crystal & case & theory & remark & result \\
\hline
the reaction Rh(CH3C(O)CHC(CH2)O)(cod)* → Rh(cod)* + CH3C(O)CHC(CH2)O* on Rh(211) & cod: 1,5-cyclooctadiene & harmonic transition-state theory on r2SCAN+rVV10//rev-vdW-DF2 & the same calculation in rev-vdW-DF2 missed its lab check on barriers; the slab's lower magnetic state isn't used & log10 of the forward rate constant in s⁻¹ (200 °C) 4.2; log10 of the forward rate constant in s⁻¹ (300 °C) 5.7; log10 of the forward rate constant in s⁻¹ (400 °C) 6.8; log10 of the backward rate constant in s⁻¹ (300 °C, per site at unit coverages) 1.6 \\
the reaction HCOOH* + Br* → HCOO* + HBr* on Mo(110) precovered with 5.3 Br per nm² & 1.12 nm² cell & harmonic transition-state theory on optB88-vdW//rev-vdW-DF2 & the same calculation in rev-vdW-DF2 missed its lab check on clean surfaces' barriers; the layer rearranges into a higher form than its reference, and a lower one may exist & log10 of the forward rate constant in s⁻¹ (200 °C, per site at unit coverages) 1.1; log10 of the forward rate constant in s⁻¹ (300 °C, per site at unit coverages) 3.2; log10 of the forward rate constant in s⁻¹ (400 °C, per site at unit coverages) 4.7; log10 of the backward rate constant in s⁻¹ (300 °C, per site at unit coverages) 8.7 \\
surface reaction Al(C$_2$H$_5$)$_3$(ads) + CuI(ads) → Al(C$_2$H$_5$)$_3$I(ads) + Cu(ads) on Al-terminated θ-CuAl$_2$(001) & - & harmonic transition-state theory on optB88-vdW//rev-vdW-DF2 & the same calculation in rev-vdW-DF2 missed its lab check on barriers; the surface itself rearranges; further bonds break past the saddle & log10 of the forward rate constant in s⁻¹ (200 °C, per site at unit coverages) 6.2; log10 of the forward rate constant in s⁻¹ (300 °C, per site at unit coverages) 7.1; log10 of the forward rate constant in s⁻¹ (400 °C, per site at unit coverages) 7.8; log10 of the backward rate constant in s⁻¹ (300 °C, per site at unit coverages) 9.4 \\
the reaction Co(iPr-dad)* → Co* + iPr-dad* on Si-terminated CoSi2(111) & iPr-dad: 1,4-diisopropyl-1,4-diazabutadiene & harmonic transition-state theory on r2SCAN+rVV10//rev-vdW-DF2 & the same calculation in rev-vdW-DF2 missed its lab check on barriers; the saddle has no imaginary mode on a rigid slab; the surface itself rearranges; a much lower path may exist; DFT didn't follow the whole path & log10 of the forward rate constant in s⁻¹ (200 °C) -4.9; log10 of the forward rate constant in s⁻¹ (300 °C) -1.8; log10 of the forward rate constant in s⁻¹ (400 °C) 0.4; log10 of the backward rate constant in s⁻¹ (300 °C, per site at unit coverages) -4.0 \\
reaction ring-C6* → chain-C6* on Si-terminated tetragonal MoSi2(112) & chain-C6: a chain of bare carbon atoms, ring-C6: a ring of bare carbon atoms & harmonic transition-state theory on rev-vdW-DF2 & this method missed its lab check on barriers; a pose that displaces a surface atom is lower; the surface itself rearranges & log10 of the forward rate constant in s⁻¹ (200 °C) 3.3; log10 of the forward rate constant in s⁻¹ (300 °C) 5.1; log10 of the forward rate constant in s⁻¹ (400 °C) 6.3 \\
cyclo[CH(SiI$_2$)CHCHCHCH](ads) → Cp(ads) + SiI$_2$(ads) on the mixed Ru/Si-terminated (110) surface of CsCl-structured RuSi & - & harmonic transition-state theory on optB88-vdW//rev-vdW-DF2 & the same calculation in rev-vdW-DF2 missed its lab check on barriers & log10 of the forward rate constant in s⁻¹ (200 °C) 5.7; log10 of the forward rate constant in s⁻¹ (300 °C) 7.2; log10 of the forward rate constant in s⁻¹ (400 °C) 8.2; log10 of the backward rate constant in s⁻¹ (300 °C, per site at unit coverages) 10.6 \\
surface reaction NiCl(ads) + H(ads) → Ni(ads) + HCl(ads) on Ni(111) & - & harmonic transition-state theory on r2SCAN+rVV10//rev-vdW-DF2 & the same calculation in rev-vdW-DF2 missed its lab check on barriers; probably too high; only an estimate, as no saddle converged & log10 of the forward rate constant in s⁻¹ (200 °C, per site at unit coverages) -5.9; log10 of the forward rate constant in s⁻¹ (300 °C, per site at unit coverages) -2.1; log10 of the forward rate constant in s⁻¹ (400 °C, per site at unit coverages) 0.6 \\
NH$_3$(ads) → NH$_2$(ads) + H(ads) on the Ir(111) surface & - & harmonic transition-state theory on RPBE//rev-vdW-DF2 & - & log10 of the forward rate constant in s⁻¹ (200 °C) 0.0; log10 of the forward rate constant in s⁻¹ (300 °C) 2.2; log10 of the forward rate constant in s⁻¹ (400 °C) 3.8; log10 of the backward rate constant in s⁻¹ (300 °C, per site at unit coverages) 5.9; log10 of the reaction probability per collision from the gas (300 °C) -7.7 \\
SiH$_3$I* → SiH$_2$I* + H* on the Si-terminated Mo$_3$Si(110) surface & - & harmonic transition-state theory on RPBE//rev-vdW-DF2 & it probably has a faster way to split & log10 of the forward rate constant in s⁻¹ (200 °C) 8.9; log10 of the forward rate constant in s⁻¹ (300 °C) 9.8; log10 of the forward rate constant in s⁻¹ (400 °C) 10.4; log10 of the reaction probability per collision from the gas (300 °C) -0.1 \\
Al–Br bond cleavage in Al(CH$_3$CH(CH$_2$)CH$_3$)Br* to give Al(CH$_3$CH(CH$_2$)CH$_3$)* + Br* on Al-terminated γ-TiAl(110) & - & harmonic transition-state theory on RPBE//rev-vdW-DF2 & - & log10 of the forward rate constant in s⁻¹ (200 °C) 11.3; log10 of the forward rate constant in s⁻¹ (300 °C) 11.5; log10 of the forward rate constant in s⁻¹ (400 °C) 11.6; log10 of the backward rate constant in s⁻¹ (300 °C, per site at unit coverages) 11.4 \\
reaction Co(CH3C(O)CHC(CH2)O)(acac)2* → Co(acac)2* + CH3C(O)CHC(CH2)O* on Co/Si-terminated CoSi(100) & acac: acetylacetonate & harmonic transition-state theory on RPBE//rev-vdW-DF2 & the barrier may be too low, as DFT didn't follow the whole path; the barrier may be far too high, as the path may not begin at the reactant's lowest pose & log10 of the forward rate constant in s⁻¹ (200 °C) 11.5; log10 of the forward rate constant in s⁻¹ (300 °C) 12.0; log10 of the forward rate constant in s⁻¹ (400 °C) 12.4; log10 of the backward rate constant in s⁻¹ (300 °C, per site at unit coverages) 3.1 \\
the reaction cyclo[CH(O)CH2CH2CHCHCH2CH2CH]* → cod* + O* on Cu(111) & cod: 1,5-cyclooctadiene & harmonic transition-state theory on RPBE//rev-vdW-DF2 & - & log10 of the forward rate constant in s⁻¹ (200 °C) 1.9; log10 of the forward rate constant in s⁻¹ (300 °C) 3.9; log10 of the forward rate constant in s⁻¹ (400 °C) 5.3; log10 of the backward rate constant in s⁻¹ (300 °C, per site at unit coverages) 1.8 \\